| Crystal | Space group | Functional | Result |
|---|---|---|---|
| Ca$_{4}$SnSb | P4/mmm | r²SCAN | unscreened plasma energy of free electrons 2.40 eV; least unscreened plasma energy over polarisations 2.33 eV; lowest plasmon 0.78 eV; width of clear window above plasmon 0.31 eV; sunlight absorbed by an opaque piece 70 %; daylight through a 10 nm film 46 % |
| SrPt3ZnB | P6/mmm | r²SCAN | nearest neighbours (Pt–B) 2.20 Å; nearest neighbours (Pt–Zn) 2.66 Å; nearest neighbours (Sr–Pt) 3.18 Å; nearest neighbours (Sr–Zn) 3.25 Å |
| BiPtScO$_{6}$ | P4$_{2}$nm | r²SCAN | elastic constant (C11) 217 GPa; elastic constant (C12) 173 GPa; elastic constant (C13) 139 GPa; elastic constant (C33) 393 GPa; elastic constant (C44) 84.0 GPa; elastic constant (C66) 180 GPa |
| TlRe$_{3}$Se$_{4}$Cl$_{2}$ | P$\bar{1}$ | r2SCAN+rVV10 shifted to the HSE06 gap | computed onset above band gap 0.19 eV; onset of direct absorption at 10 per μm 2.84 eV; direct absorption at 589 nm 0.00 per μm; efficiency of an ideal solar cell 0.5 μm thick by direct absorption 13.3 % |
| Pr$_{2}$Ni$_{2}$I | Cmcm | r2SCAN+rVV10 | volume 25 Å³/atom |
| Tl2HfBr5Cl | I4mm | r2SCAN+rVV10 | electrons per atom (filled shells, Cl 3p) 5.4; band centre from the valence band top (filled shells, Cl 3p) -2.19 eV |
| Hf$_{2}$Ru$_{3}$In | P4/mmm | r²SCAN | nearest neighbours (Hf–Ru) 2.75 Å; nearest neighbours (Ru–In) 2.81 Å |
| Mg$_{3}$GaN | Pm$\bar{3}$m | r²SCAN | elastic constant (C11) 142 GPa; elastic constant (C12) 50.7 GPa; elastic constant (C44) 70.9 GPa |
| Na$_{3}$Ni$_{2}$FeO$_{6}$ | C2/m | r2SCAN+U | formation energy -1.5 eV/atom |
| Y2Rh5Ga2Sb | P4/mbm | r²SCAN | volume 17 Å³/atom |
| NaAlSi$_{3}$O$_{8}$ | Pc | r²SCAN | electron effective mass 0.51 m_e |
| Pr5Ge3C | P63/mcm | r²SCAN | unscreened plasma energy of free electrons 1.61 eV; least unscreened plasma energy over polarisations 1.01 eV; lowest plasmon 13.34 eV; sunlight absorbed by an opaque piece 54 %; daylight through a 10 nm film 31 %; width of hyperbolic range 0.00 eV |
| Pd$_{6}$SiBi$_{2}$ | Immm | r²SCAN | volume 19 Å³/atom |
| TiTeSe | P3m1 | r2SCAN+rVV10 | states at the Fermi level 0.34 per eV per atom |
| ZnAs$_{2}$ | I4$_{1}$22 | r²SCAN | field gradient Vzz (Zn) 2.62 ×10²¹ V/m²; field gradient's asymmetry (Zn) 0.45; quadrupole coupling size (Zn) 7.72 MHz; highest NQR line (Zn) 2.23 MHz; field gradient Vzz (As) -15.0 ×10²¹ V/m²; field gradient's asymmetry (As) 0.90 |
| VMo$_{2}$Te$_{4}$Se$_{2}$ | P3m1 | r2SCAN+rVV10 | sizes of spin moments (with spin-orbit coupling, V) 1.19 μB; net spin moment (with spin-orbit coupling) 1.06 μB per formula unit |